Computed values

* BaAu2SnSe4 (space group I222, #23): r2SCAN+rVV10 electron mass (along a) 0.35 m_e, electron mass (along c) 0.51 m_e, electron mass (along b) 0.53 m_e
* Co2Ni2Ir5 (space group C2/m, #12): r²SCAN field gradient Vzz (Co) -2.27 ×10²¹ V/m², field gradient's asymmetry (Co) 0.69, quadrupole coupling size (Co) 23.1 MHz, highest NQR line (Co) 4.69 MHz, field gradient Vzz (Ni) -0.94 ×10²¹ V/m², field gradient's asymmetry (Ni) 0.65
* TlSc2IO8 (space group Cmmm): r²SCAN electrons per atom (filled shells, Tl 6s) 0.8, band centre from the valence band top (filled shells, Tl 6s) -5.38 eV, electrons per atom (filled shells, Tl 6p) 0.7, band centre from the valence band top (filled shells, Tl 6p) -3.22 eV, electrons per atom (filled shells, Sc 3d) 1.1, band centre from the valence band top (filled shells, Sc 3d) -2.81 eV
* HgIn4P4S (space group R3m, #160): r2SCAN+rVV10 shifted to the HSE06 gap calculated onset above band gap 0.08 eV, onset of direct absorption at 10 per μm 2.59 eV, direct absorption at 589 nm 5.8 per μm, efficiency of an ideal solar cell 0.5 μm thick by direct absorption 30.3 %